Computed values

crystal	space group	system	method	remark	result
Fe4Co6Mn5Ni	Fmmm	-	PBE	doubtful	electronic DOS in a window of about ±0.4 eV centered on the Fermi energy 1.134 states/eV per atom; electron spin polarization in an energy window around EF -16.94 %; max. atomic spin moment ms 2.522 Bohr magnetons; E_mix (ref. Fe2Co3Ni3 and Fe2Co3Mn3, both Pmmm) -3.365 meV atom⁻¹
Ca2NiH4	Cmmm	-	PBE	-	electronic DOS in a window of about ±0.4 eV centered on the Fermi energy 0.298 states/eV per atom
SrAu5	P6/mmm	-	rev-vdW-DF2	-	electronic DOS in a window of about ±0.4 eV centered on the Fermi energy 0.345 states/eV per atom
WOs2Al	Fm-3m	Pb-on-Al substitution, sublattice concentration 1/8	r2SCAN	doubtful	electronic DOS in a window of about ±0.4 eV centered on the Fermi energy 0.634 states/eV per atom
NbSiC2	P3m1	-	PBE	doubtful: the average over energy may be far from the value at the Fermi level itself, and can even change the other way	electronic DOS in a window of about ±0.4 eV centered on the Fermi energy 0.325 states/eV per atom
ZrV2	I41/amd	Na substituting for Zr, under +2.4% of biaxial strain in the (001) plane, 1 in 8	AM05	-	electronic DOS in a window of about ±0.4 eV centered on the Fermi energy 1.534 states/eV per atom
LiLaAg2	P4/mmm	-	LAK	-	electronic DOS in a window of about ±0.4 eV centered on the Fermi energy 0.580 states/eV per atom
ZrNbN2	P-6m2	neutral interstitial B, calculated in a cell of 36 atoms	PBE	-	electronic DOS in a window of about ±0.4 eV centered on the Fermi energy 0.329 states/eV per atom
Ga2AsSb	R3m	neutral interstitial H, calculated in a cell of 32 atoms	PBEsol	-	electronic DOS in a window of about ±0.4 eV centered on the Fermi energy 0.110 states/eV per atom
TaW	Cmmm	Mo-on-W substitution, 6.25% Mo-doped	LAK	-	electronic DOS in a window of about ±0.4 eV centered on the Fermi energy 0.692 states/eV per atom
Y5Ir3	P4/ncc	Sc-on-Y substitution (10-fold site), sublattice concentration 1/20	r2SCAN	-	electronic DOS in a window of about ±0.4 eV centered on the Fermi energy 0.635 states/eV per atom
V2MoRu	Fm-3m	neutral Ru vacancy defect, calculated in a cell of 32 atoms	r2SCAN	-	electronic DOS in a window of about ±0.4 eV centered on the Fermi energy 0.560 states/eV per atom
W4MoN5	Amm2	Zr-on-W substitution (site 3 of 4), 12.5% Zr-doped	PBE	-	electronic DOS in a window of about ±0.4 eV centered on the Fermi energy 0.481 states/eV per atom
V6FeNi	Pm-3	-	revTPSS	-	electronic DOS in a window of about ±0.4 eV centered on the Fermi energy 0.995 states/eV per atom
Ga6PAs3Sb2	Cm	-	PBEsol	-	electronic DOS in a window of about ±0.4 eV centered on the Fermi energy 0.323 states/eV per atom
C15 HfV2	Fd-3m	-	r2SCAN	doubtful	electronic DOS in a window of about ±0.4 eV centered on the Fermi energy 1.907 states/eV per atom
GeSi3	R-3	In substituting for Ge, 1 in 8	PBE	-	electronic DOS in a window of about ±0.4 eV centered on the Fermi energy 0.160 states/eV per atom
GeFe2O4	Fd-3m	Ga-on-Ge substitution, sublattice concentration 1/4	PBE	-	electronic DOS in a window of about ±0.4 eV centered on the Fermi energy 0.465 states/eV per atom; electron spin polarization in an energy window around EF -98.95 %; total magnetic moment per cell 33 Bohr magnetons; max. atomic spin moment ms 3.460 Bohr magnetons
K3AgH2N2	R3m	-	PBE	doubtful	electronic DOS in a window of about ±0.4 eV centered on the Fermi energy 0.203 states/eV per atom
Ca2Co2O5	Pbam	-	PBEsol	-	electronic DOS in a window of about ±0.4 eV centered on the Fermi energy 0.612 states/eV per atom; electron spin polarization in an energy window around EF -69.19 %; max. atomic spin moment ms 1.646 Bohr magnetons
SrHg2Si2	Imm2	-1.2% biaxial strain in the (001) plane, indexed on the ordered cell	WC	-	electronic DOS in a window of about ±0.4 eV centered on the Fermi energy 0.311 states/eV per atom
NbW2CrP2	P4mm	neutral W-on-Nb antisite, calculated in a cell of 24 atoms	r2SCAN	-	electronic DOS in a window of about ±0.4 eV centered on the Fermi energy 0.495 states/eV per atom
HfTi4Se10	P-3m1	Sb-on-Se substitution (site 4 of 5), 3.33% Sb-doped	rev-vdW-DF2	-	electronic DOS in a window of about ±0.4 eV centered on the Fermi energy 0.362 states/eV per atom
beta-Mn-type Mo3Al2C	-	N-on-C substitution, sublattice concentration 1/4	PBEsol	-	electronic DOS in a window of about ±0.4 eV centered on the Fermi energy 0.687 states/eV per atom